With r²SCAN, we obtain for Heusler Co$_2$MnGa a compression modulus of 192 GPa.
With r2SCANh, we obtain for Na4MgSi2Se6 (C2) a cell volume per atom of 23.5 Å³/atom.
Calculations on a (111)-oriented surface of Cd$_2$Nb$_2$O$_7$ (Fd$\bar{3}$m) with r²SCAN yield a surface formation energy of 1.19 J/m2.
With HSE, we obtain for IrSiTe (Pbca) a theoretical minimum direct band gap of 1.05 eV and a theoretical band gap with SOC of 0.96 eV.
With r²SCAN, we obtain for LiIrO3 (Pmma) (no spin) a cell volume per atom of 10.3 Å³/atom.
With HSE06+TS (on r2SCAN+U+rVV10's structures), we obtain for CrOF (Pmmn) (scheme: MBD-FI, parts: layers) a HSE06 exfoliation energy E$_{exf}$ with TS dispersion correction of 40.22 meV/Å².
Calculations on a (101)-oriented surface of Pt$_4$AlGe$_3$ (Pm) with r²SCAN yield a surface formation energy of 1.41 J/m2.
With BEEF-vdW, on RPBE's structures, we obtain for the (001) surface of Ba3Al2Si2 (Immm) a BEEF-vdW hydrogen adsorption energy E$_{ads}$ of 0.02 eV, a BEEF-vdW sulfur adsorption energy E$_{ads}$ of -2.62 eV and a hydrogen adsorption energy minus sulfur adsorption energy with the BEEF-vdW functional of 2.64 eV.
Calculations on SrPdIn (Pnma) with r2SCAN+rVV10 yield a theoretical E$_{gap}$ of 0.00 eV.
With HSE, we obtain for TbB$_3$O$_6$ (Pbcn) (remark: 4f levels left out) a theoretical minimum direct band gap of 7.28 eV.
With r2SCAN+rVV10, we obtain for BiSb$_3$Te$_3$ (R$\bar{3}$m) a Wulff shape elongation of 1, a flatness of the Wulff polyhedron of 2.76, a Wulff area fraction of the main facet family of 56 %, an area-averaged γ of the equilibrium crystal shape (ECS) of 0.30 J/m2, an energy of formation for a particle 5 nanometres in size of -0.041 eV/atom and a sphericity of the Wulff shape of 0.76.
With r²SCAN, we obtain for MnRuAs$_4$ (P2$_1$2$_1$2) a theoretical E$_{gap}$ of 0.14 eV.
With r²SCAN, we obtain for a (0001)-oriented surface of YMgZn (P$\bar{6}$2m) a surface formation energy of 1.12 J/m2.
Calculations on Ta5Mo (P4/mmm) with DFT-LDA yield a ΔE$_f$ of -0.07 eV/atom.
Calculations on a (10$\bar{1}$1)-oriented surface of Cu$_6$Ge (R$\bar{3}$) with r²SCAN yield a surface formation energy of 1.51 J/m2.
With r2SCAN, against HSE06's band edges, we obtain for Re on the Ta site (ReTa) in Ba$_2$Ta$_2$O$_7$ (Cmcm) a donor ionization energy of 1.90 eV, an acceptor level above the VBM of 2.80 eV and a deepest defect transition level, from the nearer of the VBM and CBM of 2.18 eV.
With r²SCAN, we obtain for Ni in an interstitial position (Ni$_{i}$) in Ba$_4$Nb$_2$O$_9$ (P6$_3$/m) a binding energy of a single interstitial Ni atom of -2.10 eV, a ΔV on adding one Ni atom of 5.8 Å³ and a change in total magnetic moment of the cell on adding one Ni atom of 0.00 μB.
With HSE, we obtain for MgAl$_2$GeN$_4$ (I$\bar{4}$2m) a theoretical E$_{gap}$ of 4.74 eV.
Calculations on a (111)-oriented surface of KAlTe$_2$ (C2/c) with r2SCAN+rVV10 yield a surface formation energy of 0.37 J/m2.
With r2SCAN+rVV10, we obtain for TlSbSeS (P$\bar{1}$) a cell volume per atom of 28.2 Å³/atom.
With r²SCAN, we obtain for MnFeSi$_2$ (P2$_1$) a ΔE$_f$ of -0.29 eV/atom.
Calculations on a (100)-oriented surface of Zr$_5$CrSb$_2$ (I4/mcm) with r²SCAN yield a vacuum work function of 3.98 eV.
Calculations on Ca2WO5 (P21/c) with HSE yield a theoretical minimum direct band gap of 4.24 eV and a theoretical band gap with SOC of 4.18 eV.
With r²SCAN, we obtain for the (001) surface of NaCu3Sb2 (C2/m) a vacuum work function of 3.53 eV.